Simulation summary

monoclinic (P21/c) HfO2 with Er on 6.25% of the cation sites and compensating vacancies on 1.56% of the O sites (clamped to the polar phase's (001) plane at 0% biaxial strain, in its own lowest orientation, one quasi-random Hf30Er2O63 cell) was studied in r²SCAN+rVV10, where its effective coordination number of Er equals 6.8, its average bond length of Er equals 2.252 Å, its effective coordination number of Hf equals 6.6, its average bond length of Hf equals 2.121 Å, its effective coordination number of O equals 3.4 and its average bond length of O equals 2.127 Å.

tetragonal (P42/nmc) HfO2 with Er on 6.25% of the cation sites and compensating vacancies on 1.56% of the O sites (stress-free, one quasi-random Hf30Er2O63 cell) was studied in r²SCAN+rVV10, where its effective coordination number of Er equals 7.7, its average bond length of Er equals 2.306 Å, its effective coordination number of Hf equals 6.7, its average bond length of Hf equals 2.142 Å, its effective coordination number of O equals 3.4 and its average bond length of O equals 2.150 Å.